{"compound": "the aqueous cleavage of the Si-O bond of SiH2(SiH3)-OH (a cluster model of silicon) by OH⁻", "system": "3 further explicit waters, etchant at 1 mol/L, associative path", "method": "r2SCAN-D4/SMD//B3LYP-D4", "remark": "this method missed its lab check", "G(reactant complex) − G(separated reactants) at 25 °C [kJ/mol]": -17.1, "G(TS1) − G(separated reactants) for Si–O formation at 25 °C [kJ/mol]": 33.5, "Gibbs free energy change for forming the intermediate adduct from the separated reactants at 25 °C [kJ/mol]": 14.4, "ΔG_TS2 relative to the free reactants (Si-O breaking, T = 25 °C) [kJ/mol]": 33.3, "relative Gibbs energy of the post-reaction complex (25 °C, separated reactants as zero) [kJ/mol]": -20.7}
{"compound": "amorphous In-Ga-Zn oxide (In:Ga:Zn = 4:1:1)", "system": "Ga atom (bonded to 4 O; 3.49 Å from the defect) at interstitial H (charge -1; as a hydroxyl; nearest metals Zn at 2.3 Å, In at 2.6 Å, In at 2.6 Å, Zn at 2.9 Å and In at 3.0 Å)", "method": "LAK on r2SCAN geometries", "remark": "such values missed their lab check; a learned potential made the glass; it may ionize in a larger cell; metals trap two of the electrons, and in HSE06 such forms are almost never as stable as charge +1", "⁷¹Ga C_Q [MHz]": -5.9}
{"compound": "GaN(10-10) fully covered with Ga-NH2 and N-H groups (one NH2 per top Ga, one H per top N)", "system": "Cl atom (bonded to Mo; Cl-Mo 2.32 Å) of intact adsorbed MoO2Cl2, coverage 1.01 per nm²", "method": "r2SCAN on r2SCAN+rVV10 geometries", "ground-state Bader charge of Cl [e]": -0.53, "Q_Bader of Cl (final state, incl. core-hole charge) [e]": 0.10, "number of electrons gained by the adsorbate on core-hole formation from Bader analysis, which overestimates the charge transfer": 0.22}
{"compound": "zircon-type HfSiO4", "system": "V_O-mediated S_O diffusion, path: the lowest for long-range travel, charge 0", "method": "r2SCAN", "remark": "not checked against measurements", "lowest principal value of the migration dipole tensor, P_saddle − ⟨P_ground⟩ with the ground state averaged over its orientations (positive when it dilates the lattice) [eV]": -9.3, "middle eigenvalue of ΔP = P_saddle − ⟨P_ground state⟩, with ⟨ ⟩ the average over orientations (positive for lattice expansion) [eV]": -1.0, "largest principal value of the saddle-point elastic dipole tensor relative to the orientationally averaged ground-state dipole tensor (positive for lattice expansion) [eV]": 24.3}
{"compound": "4H-SiC", "system": "(O_C–S_C) defect complex, in its lowest form at each charge", "method": "HSE06", "remark": "its two charges lie on unlike sites or axes; not checked against measurements", "defect level E(+2/+1) − E_v, hydrostatic strain with ΔV/V₀ = -1.5% [eV]": 2.639, "defect level E(+2/+1) − E_v, hydrostatic strain with ΔV/V₀ = +1.5% [eV]": 2.602, "ε(+2/+1) − E_VBM at -2% biaxial (001) strain [eV]": 2.601, "defect level E(+2/+1) − E_v in the most stable orientation, uniaxially stressed along [100] to -1% strain [eV]": 2.570, "defect level E(+2/+1) − E_v in the most stable orientation, uniaxially stressed along [100] to +1% strain [eV]": 2.582}
{"compound": "amorphous InZnO_x (In/Zn = 1/5)", "system": "In atom (bonded to 5 O; to 6 O without the defect; 2.45 Å from the defect) at an O vacancy holding two H (charge 0; as two H on metals; the missing O was bonded to 2 In and 2 Zn; nearest metals Zn at 1.9 Å, In at 2.2 Å, In at 2.5 Å, Zn at 2.7 Å and Zn at 3.6 Å)", "method": "LAK on r2SCAN geometries", "remark": "such values missed their lab check, which had only other elements; a learned potential made the glass", "¹¹⁵In nuclear quadrupole coupling constant (C_Q) [MHz]": -317}
{"compound": "amorphous indium gallium zinc oxide with an atomic ratio of In:Ga:Zn = 3:1:2", "system": "O atom (of those within 4 Å) whose 1s level changes most at an O vacancy holding one H (charge +1)", "method": "HSE06 ΔSCF on r2SCAN geometries", "remark": "not checked against measurements; a learned potential made the glass; without the cell's charged background, about 0.2 eV higher per unit of positive charge; some sites aren't minima in HSE06; some sites include a lasting rearrangement of the glass", "O 1s ⟨ΔE_b⟩ over 21 sites (zero at the mean O binding energy of the film without defects) [eV]": 0.01, "XPS binding-energy shift of O 1s from the oxygen average in the defect-free film (lowest value among 21 sites) [eV]": -0.87, "O 1s binding energy minus its mean over O atoms in the defect-free film, highest of 21 sites [eV]": 0.75}
{"compound": "H at an interstitial site in amorphous In-Hf-Zn oxide (In:Hf:Zn = 3:1:2 at. ratio)", "system": "145-atom sample no. 6", "method": "DD-PBE0 + transition-state theory with r2SCAN prefactors", "remark": "a learned potential made the glass; the activation energy is too high, to judge by measurements on In-Ga-Zn oxides; corrected for the glass's own relaxation", "log10 of the defect diffusion coefficient in cm²/s for charge state +1 at 100 °C": -23.5, "log10 of the defect diffusion coefficient in cm²/s for charge state +1 at 200 °C": -18.7, "log10 of the defect diffusion coefficient in cm²/s for charge state +1 at 300 °C": -15.6, "log10 of the defect diffusion coefficient in cm²/s for charge state +1 at 400 °C": -13.4}
{"compound": "amorphous InGaO_x (In/Ga = 1/1)", "system": "Ga atom (bonded to 4 O; 3.97 Å from the defect) at an O vacancy with one H 2.4 Å away (charge -1; as H on metal; the missing O was bonded to 1 In and 2 Ga; the metals nearest to the vacant site are Ga at 1.3 Å, In at 1.9 Å, Ga at 2.2 Å, Ga at 3.6 Å and In at 3.6 Å)", "method": "LAK on r2SCAN geometries", "remark": "such values missed their lab check; a learned potential made the glass; metals trap two of the electrons, and in HSE06 such forms are almost never as stable as charge +1", "⁷¹Ga C_Q [MHz]": -8.0}
{"compound": "the reaction Sc(Me-amd)3* → Sc(Me-amd)2* + Me-amd* on Al/Sc-terminated Al3Sc(111) precovered with 3.4 C2H5 per nm²", "system": "2.03 nm² cell, Me-amd: N,N'-dimethylacetamidinate", "method": "harmonic transition-state theory on RPBE//rev-vdW-DF2", "remark": "the saddle has no imaginary mode on a rigid slab; may be too fast, as any rise to the separated fragments isn't counted", "decadic logarithm of the reactive sticking coefficient at 300 °C in the absence of blocking by the layer": -40.9}
{"compound": "interfacial Ar at coincident Mo(110)/TiN(001)", "system": "most stable site, one solute atom per 0.84 nm², matched at 12:10 surface cells, rotated by 26.2°, TiN strained by -1.9% and -4.1%", "method": "r2SCAN", "remark": "an idealized interface, with no sites tried inside the TiN", "smallest Ar-Mo spacing around the Ar solute [Å]": 2.47, "smallest Ar-N spacing around the Ar solute [Å]": 2.58, "smallest Ar-Ti spacing around the Ar solute [Å]": 3.07, "Bader charge on the Ar solute atom [e]": -0.20, "V_Voronoi of the Ar solute [Å^3]": 20.1}
{"compound": "ZrO2", "space_group": "P42/nmc, No. 137", "system": "Li_Zr defect", "method": "r2SCAN", "remark": "the spin is unsure", "unpaired electron number in the q = +3 state": 2, "unpaired electron number in the q = +1 state": 0.0, "unpaired electron number in the q = 0 state": 1}